First-principles data

Mn2Ga2Ge(10-10) surface (P-3m1), 3.5 Å thick film by r2SCAN => computed Eg 0.00 eV
Ti2Rh (I4/mmm) by PBEsol => computed Eg 0.00 eV [lab value: Ti2Rh (phase not stated): band gap = 0 eV (a metal, no gap)]
Co2Pd6Ni(100) surface (Fmmm), 3.8 Å thick film by PBEsol => computed Eg 0.00 eV
YCo2BGe(100) surface (I4mm), 5.6 Å thick film by r2SCAN => computed Eg 0.00 eV
Ti2Bi (I4/mmm) by BEEF-vdW => computed Eg 0.00 eV
Sc2PAs (R-3m) by HSE06 => computed Eg 0.00 eV
Ti2Ni2Ga(100) surface (P4/mbm), 10.0 Å thick film by HSE12s => computed Eg 0.00 eV
tin diselenide (C2/m) by HSE06+D3(BJ) => computed Eg 1.30 eV [lab value: SnSe2 (phase not stated): band gap = 1.0 eV (single crystal, indirect, forbidden transitions, optical absorption)]
orthorhombic MnCoGe(001) surface, 10.5 Å thick film by HSE06 => computed Eg 0.00 eV
Na2CaBr4 (C2/m) by HSE06 => computed Eg 5.47 eV
La3Zn2Al (P4/mmm) by HISS+SOC => computed Eg 0.00 eV
MgLuAlO4 (R3m) by HISS => computed Eg 6.52 eV
MnPd2O6 (P-31m) by LDA+U => computed Eg 0.95 eV
Bi3SbS2Te4 (Pm), 2D form, 2 monolayers by HSE06+D3 => computed Eg 0.59 eV
Sc3Pd2In3 (P-62m) by r2SCAN+rVV10+SOC => computed Eg 0.00 eV
VTa2NbC4 (R3m), (11-20) surface, 4.6 Å film by HSE06 => computed Eg 0.00 eV